First-principles data

crystal; symmetry; functional; mean atomic volume [Å^3/atom]
MgPt2Al4; R-3m, No. 166; PBEsol; 15.9